Simulation summary

Compound	Symmetry	Case	Method	Remark	Result
Ti5TaAu2	P-4m2	-	LDA	-	average volume per atom 15.8 Å^3/atom
LuGaAl2S6	R3m, #160	-	r2SCAN+D3(BJ)-ATM	-	ε_∞ (isotropic average) 5.278; polarization-averaged long-wavelength refractive index 2.297
K2MgTe2	Ibam	-	r2SCAN+SOC	-	E_f -1.24 eV/atom
SrPtO3	Imma, #74	-	HSE	-	theoretical minimum direct band gap 1.401 eV
Ca4AuCu	I422, #97	-	r²SCAN	without LO-TO splitting	highest Γ-point phonon frequency 195 1/cm
2H-AuAlO2	P63/mmc	-	HISS	-	average volume per atom 11.0 Å^3/atom
AgCuAlIn3	I212121, #24	-	r²SCAN	-	E_f -0.03 eV/atom
iron disilicide (FeSi2)	P4/mmm, #123	-	HSE	-	lowest optical phonon frequency at Γ (imaginary shown as negative) 231.3 1/cm
NbRuSi	P-6m2, #187	under biaxial strain of +3% in the (10-10) plane	GW (G₀W₀@PBEsol)	-	density of electronic states g(E) within roughly 0.2 eV on either side of the Fermi level 0.551 states/eV per atom; mean magnitude of the group velocity on the Fermi surface 5.083 10⁵ m/s
NbRuBi	F-43m, #216	-	r²SCAN	-	average volume per atom 20.6 Å^3/atom
K2MgGeSe3S	Cm, #8	-	GGA-PBEsol	-	K_0 25 GPa
magnesium germanium phosphide (MgGeP2)	I-42d, #122	-	r2SCAN+D3(BJ)-ATM	-	average volume per atom 21.8 Å^3/atom
cubic antiperovskite Sr3SiO	Pm-3m, #221	-	LDA	-	Hill shear modulus 43.74 GPa; VRH Young's modulus 104.9 GPa; c11 123.4 GPa; c12 25.51 GPa; c44 40.57 GPa; Poisson's ratio (Hill) 0.199
Mg4Cu4AsP3	I4mm, #107	-	HSE	-	theoretical E_g 0.49 eV
Rb4HCl3	Cmmm, #65	at a pressure of 4 GPa	PBEsol+D3(BJ)	-	theoretical minimum direct band gap 4.144 eV
SrCoCu2O4	P4/mmm, #123	-	PBEsol+SOC	-	density of electronic states g(E) within roughly 0.2 eV on either side of the Fermi level 0.703 states/eV per atom; largest local magnetic moment (spin contribution) 1.317 Bohr magnetons; maximum absolute m_orb over all atomic sites 0.146 Bohr magnetons